Computed values

## Ni<sub>3</sub>Mo<sub>2</sub>O<sub>8</sub>(TeO<sub>3</sub>) (C2/m, No. 12), (11-1) surface, outermost layer O, subsurface O and O
r2SCAN+U results
m<sub>loc</sub> of the uppermost Ni sites: 1.67 μ_B